Calculated properties

## Ga3AlP2As2 [Pmm2], at 0.5 GPa
GGA-PBEsol results
remark: without LO-TO splitting
highest-frequency Γ mode without LO–TO splitting: 422 cm⁻¹

## Mg3CdTe4 [P-43m]
HSE results
remark: without LO-TO splitting
highest-frequency Γ mode without LO–TO splitting: 269 cm⁻¹

## BiTeS [C2/m]
PET-OMAD-S (machine-learned potential) results
remark: without LO-TO splitting
highest-frequency Γ mode without LO–TO splitting: 210 cm⁻¹

## SrBa2S3 [P-3m1]
MACE-MPA-0 (machine-learned potential) results
remark: without LO-TO splitting
highest-frequency Γ mode without LO–TO splitting: 242 cm⁻¹

## K6H4IBr [C2/m]
PET-OMat-S (machine-learned potential) results
remark: without LO-TO splitting
highest-frequency Γ mode without LO–TO splitting: 671 cm⁻¹

## CdC2N2Se2 [C2/c]
PET-OMat-S (machine-learned potential) results
remark: without LO-TO splitting
highest-frequency Γ mode without LO–TO splitting: 2087 cm⁻¹

## Mg2CdZnO4 [P-4m2], +1% uniaxial strain along [001]
r²SCAN results
remark: without LO-TO splitting
highest-frequency Γ mode without LO–TO splitting: 632 cm⁻¹

## InBr [Fm-3m]
vdW-DF3-opt1 results
remark: without LO-TO splitting
highest-frequency Γ mode without LO–TO splitting: 61 cm⁻¹